Calculated properties

## bare copper(110), reaction BuSH → SH* + C4H9* (BuSH = butanethiol), 1.08 nm² supercell
r2SCAN+rVV10 results
Bader net atomic charge of the reacting C at the saddle point: -0.12 e
Bader net atomic charge of the reacting S at the saddle point: -0.20 e

## bare ruthenium(0001), reaction RuCpEt(CO)2 → C9H9O2Ru* + H* (by C-H scission; RuCpEt(CO)2 = dicarbonyl(cyclopentadienyl)(ethyl)ruthenium), 1.01 nm² supercell
r2SCAN+rVV10 results
Bader net atomic charge of the reacting C at the saddle point: -0.23 e
Bader net atomic charge of the reacting H at the saddle point: 0.00 e

## bare tungsten(110), reaction Ru(tmm)(CO)3 → C7H5O3Ru* + H* (by C-H scission; Ru(tmm)(CO)3 = tricarbonyl(trimethylenemethane)ruthenium) at a full inhibitor layer of butanal (bound by butanal → C4H7O* + ½ H2; 4.0 per nm²), 1.48 nm² supercell
r2SCAN+rVV10 results
remark: an unconfirmed saddle; the inhibitors move aside, over an unknown barrier
Bader net atomic charge of the reacting C at the saddle point: -0.59 e
Bader net atomic charge of the reacting H at the saddle point: -0.17 e

## bare molybdenum(110), reaction Mo(CO)6 → Mo(CO)5* + CO* at a full inhibitor layer of butyl(dimethylamino)dimethylsilane (bound by SiMe2(nBu)(NMe2) → SiC8H20N* + ½ H2; 2.0 per nm²), less one molecule per cell,, 1.54 nm² supercell
r2SCAN+rVV10 results
Bader net atomic charge of the reacting C at the saddle point: -0.12 e